Computed values

Cu3 Ga1 Ni1 Zr1 (space group R3m, #160) / GGA-PBEsol / D(E) averaged from about 0.4 eV below to about 0.4 eV above EF 0.366 states/eV per atom / polycrystalline shear modulus in the Voigt-Reuss-Hill approximation 58.74 GPa / isotropic Young's modulus in the Voigt–Reuss–Hill (VRH) scheme 157.2 GPa / highest Γ-point phonon frequency of the simulation cell 364.1 cm^-1 / VRH Poisson's ratio 0.338 / vL (polycrystal) 5.291 km/s